Calculated properties

CdCaRb2As2 (P-4m2) / r2SCAN+rVV10 / zz component of the Rb electric-field-gradient tensor in its principal axis system: -0.98 ×10²¹ V/m² / electric field gradient asymmetry η at the rubidium nucleus: 0.28 / magnitude of e²qQ/h at the Rb site: 3.17 MHz / highest-frequency Rb NQR line: 1.60 MHz / zz component of the Ca electric-field-gradient tensor in its principal axis system: 0.76 ×10²¹ V/m² / electric field gradient asymmetry η at the calcium nucleus: 0.00